{"formula": "dissociation of an isolated SnF2Br2 molecule into SnF2Br and Br⁻ upon capture of a free electron", "xc": "ωB97M-V//ωB97X-D3(BJ)", "remark": "not checked against measurements", "thermochemical onset at 0 K [eV]": -0.29}
{"formula": "dissociative electron attachment to gas-phase InH2(NH2) yielding InH(NH2)⁻ + H", "xc": "B2GP-PLYP-D3(BJ)//ωB97X-D3(BJ)", "remark": "not checked against measurements; a structure keeps a stray imaginary mode", "thermochemical onset at 0 K [eV]": 1.47}
{"formula": "gas-phase electron-impact dissociative ionization e + C3F3 → CFCCF⁺ + F + 2e", "case": "parent molecule: trifluoropropargyl radical", "xc": "B2GP-PLYP-D3(BJ)//ωB97X-D3(BJ)", "remark": "not checked against measurements", "thermochemical onset at 0 K [eV]": 13.43}
{"formula": "gas-phase dissociative ionization e⁻ + ZnEt2(NCMe) → ZnEt(NCMe) + C2H5⁺ + 2 e⁻", "case": "NCMe: acetonitrile", "xc": "r2SCAN-D4//ωB97X-D3(BJ)", "remark": "not checked against measurements", "thermochemical onset at 0 K [eV]": 10.77}
{"formula": "dissociation of an isolated GeH2Br molecule into GeHBr and H⁻ upon capture of a free electron", "xc": "B2GP-PLYP-D3(BJ)//ωB97X-D3(BJ)", "remark": "not checked against measurements", "thermochemical onset at 0 K [eV]": 1.36}
{"formula": "gas-phase ion-pair formation e⁻ + Cu(OtBu) → Cu⁻ + OtBu⁺ (rearranged) + e⁻", "xc": "ωB97M-V//ωB97X-D3(BJ)", "remark": "not checked against measurements", "thermochemical onset at 0 K [eV]": 7.38}
{"formula": "gas-phase electron-impact dissociative ionization e + GeHF → GeH⁺ + F + 2e", "xc": "ωB97M-V//ωB97X-D3(BJ)", "remark": "not checked against measurements", "thermochemical onset at 0 K [eV]": 12.96}
{"formula": "gas-phase electron-impact dissociative ionization e + AlCl2(OH2) → AlCl(OH2)⁺ + Cl + 2e", "xc": "PBE0-D3(BJ)//ωB97X-D3(BJ)", "remark": "not checked against measurements", "thermochemical onset at 0 K [eV]": 11.09}
{"formula": "the gas-phase dissociative ionization e⁻ + YCl3(OMe2) → YCl2(OMe2) + Cl⁺ + 2 e⁻", "xc": "ωB97M-V//ωB97X-D3(BJ)", "remark": "not checked against measurements", "thermochemical onset at 0 K [eV]": 18.67}
{"formula": "dissociative electron attachment to gas-phase NbF5(C2H4) yielding NbF4(C2H4)⁻ + F", "xc": "PBE0-D3(BJ)//ωB97X-D3(BJ)", "remark": "not checked against measurements", "thermochemical onset at 0 K [eV]": 2.50}
{"formula": "dissociation of an isolated RuOCl3 molecule into RuOCl2 and Cl⁻ upon capture of a free electron", "xc": "CCSD(T)//ωB97X-D3(BJ)", "remark": "not checked against measurements; some of this molecule's thresholds have a large triples correction; a ground state's spin is unsure; spin-contaminated", "thermochemical onset at 0 K [eV]": -1.31}
{"formula": "dissociative electron ionisation of an isolated RuO(OH) molecule into RuO⁺, neutral OH and 2 outgoing electrons", "xc": "ωB97M-V//ωB97X-D3(BJ)", "remark": "not checked against measurements; a ground state's spin is unsure", "thermochemical onset at 0 K [eV]": 12.20}
{"formula": "the gas-phase dissociative ionization e⁻ + Hacac → CH3C(CH)OH⁺ (rearranged) + CH3CO + 2 e⁻", "case": "parent molecule: acetylacetone (enol)", "xc": "PBE0-D3(BJ)//ωB97X-D3(BJ)", "thermochemical onset at 0 K [eV]": 11.85}
{"formula": "gas-phase dissociative ionization e⁻ + SiH2(thf) → SiH2⁺ + THF + 2 e⁻", "case": "thf: tetrahydrofuran", "xc": "B2GP-PLYP-D3(BJ)//ωB97X-D3(BJ)", "remark": "not checked against measurements", "thermochemical onset at 0 K [eV]": 9.86}
{"formula": "the gas-phase dissociative ionization e⁻ + MoBr(CO) → MoBr + CO⁺ + 2 e⁻", "xc": "ωB97M-V//ωB97X-D3(BJ)", "remark": "not checked against measurements", "thermochemical onset at 0 K [eV]": 15.52}
{"formula": "gas-phase dissociative ionization e⁻ + SnH2(OMe) → SnH2⁺ (as loosely held pieces) + OCH3 + 2 e⁻", "xc": "r2SCAN-D4//ωB97X-D3(BJ)", "remark": "not checked against measurements", "thermochemical onset at 0 K [eV]": 10.01}
{"formula": "dissociative electron ionisation of an isolated TaCl4(OAc) molecule into TaCl4⁺, neutral OAc and 2 outgoing electrons", "xc": "B2GP-PLYP-D3(BJ)//ωB97X-D3(BJ)", "remark": "not checked against measurements", "thermochemical onset at 0 K [eV]": 11.48}
{"formula": "gas-phase ion-pair formation e⁻ + SiMe3(vinyl) → SiMe2(vinyl)⁺ + CH3⁻ + e⁻", "xc": "B2GP-PLYP-D3(BJ)//ωB97X-D3(BJ)", "remark": "not checked against measurements", "thermochemical onset at 0 K [eV]": 9.90}
{"formula": "gas-phase dissociative ionization e⁻ + Ta(OEt) → Ta + OEt⁺ (rearranged) + 2 e⁻", "xc": "ωB97M-V//ωB97X-D3(BJ)", "remark": "not checked against measurements; includes a large, rough spin-orbit shift; an atom's spin-orbit lowering may be too small", "thermochemical onset at 0 K [eV]": 10.49}
{"formula": "gas-phase electron-impact dissociative ionization e + WSF3 → WSF2⁺ + F + 2e", "xc": "CCSD(T)//ωB97X-D3(BJ)", "remark": "not checked against measurements; some of this molecule's thresholds have a large triples correction", "thermochemical onset at 0 K [eV]": 13.55}
{"formula": "gas-phase dissociative electron attachment e⁻ + Rh(thd) → Rh⁻ + thd", "case": "thd: 2,2,6,6-tetramethyl-3,5-heptanedionato", "xc": "r2SCAN-D4//ωB97X-D3(BJ)", "remark": "not checked against measurements; a ground state's spin is unsure; an atom's spin-orbit lowering may be too small", "thermochemical onset at 0 K [eV]": 2.46}
{"formula": "gas-phase dissociative ionization e⁻ + IrCp2 → IrCp + Cp⁺ + 2 e⁻", "xc": "B2GP-PLYP-D3(BJ)//ωB97X-D3(BJ)", "remark": "not checked against measurements", "thermochemical onset at 0 K [eV]": 13.07}
{"formula": "the gas-phase dissociative ionization e⁻ + TaCl4(OEt) → TaCl3(OEt)⁺ + Cl + 2 e⁻", "xc": "B2GP-PLYP-D3(BJ)//ωB97X-D3(BJ)", "remark": "not checked against measurements", "thermochemical onset at 0 K [eV]": 10.19}
{"formula": "gas-phase dissociative ionization e⁻ + HfF4(NCMe) → HfF3(NCMe) + F⁺ + 2 e⁻", "case": "NCMe: acetonitrile", "xc": "ωB97M-V//ωB97X-D3(BJ)", "remark": "not checked against measurements", "thermochemical onset at 0 K [eV]": 24.02}
{"formula": "the gas-phase dissociative ionization e⁻ + Ru(dmpd)2 → Ru(dmpd)⁺ + dmpd + 2 e⁻", "case": "dmpd: 2,4-dimethylpentadienyl", "xc": "B2GP-PLYP-D3(BJ)//ωB97X-D3(BJ)", "remark": "not checked against measurements; spin-contaminated", "thermochemical onset at 0 K [eV]": 10.75}
{"formula": "gas-phase dissociative ionization e⁻ + MgEt(NH2) → Mg(NH2) + C2H5⁺ + 2 e⁻", "xc": "PBE0-D3(BJ)//ωB97X-D3(BJ)", "remark": "not checked against measurements", "thermochemical onset at 0 K [eV]": 10.41}
{"formula": "dissociation of an isolated SiHFBr molecule into SiHBr and F⁻ upon capture of a free electron", "xc": "r2SCAN-D4//ωB97X-D3(BJ)", "remark": "not checked against measurements", "thermochemical onset at 0 K [eV]": 2.06}
{"formula": "the gas-phase dissociative ionization e⁻ + SeH(SMe) → Se(SMe) + H⁺ + 2 e⁻", "xc": "r2SCAN-D4//ωB97X-D3(BJ)", "remark": "not checked against measurements", "thermochemical onset at 0 K [eV]": 16.23}
{"formula": "gas-phase dissociative ionization e⁻ + GaCl2(NMe2) → GaCl(NMe2)⁺ + Cl + 2 e⁻", "xc": "r2SCAN-D4//ωB97X-D3(BJ)", "remark": "not checked against measurements", "thermochemical onset at 0 K [eV]": 11.63}
{"formula": "gas-phase ion-pair formation e⁻ + InMe3(SMe2) → InMe2(SMe2)⁺ + CH3⁻ + e⁻", "xc": "B2GP-PLYP-D3(BJ)//ωB97X-D3(BJ)", "remark": "not checked against measurements", "thermochemical onset at 0 K [eV]": 7.78}
{"formula": "gas-phase dissociative ionization e⁻ + nacnac → CH3NC(CH3)CHC(CH3)NCH2 + H⁺ + 2 e⁻", "case": "parent molecule: the neutral radical of the N,N'-dimethyl-2,4-pentanediiminato ligand", "xc": "B2GP-PLYP-D3(BJ)//ωB97X-D3(BJ)", "remark": "not checked against measurements; spin-contaminated", "thermochemical onset at 0 K [eV]": 15.45}
{"formula": "electron-impact fragmentation of GeHCl gas into the cation GeCl⁺ and the atomic anion H⁻", "xc": "B2GP-PLYP-D3(BJ)//ωB97X-D3(BJ)", "remark": "not checked against measurements", "thermochemical onset at 0 K [eV]": 9.53}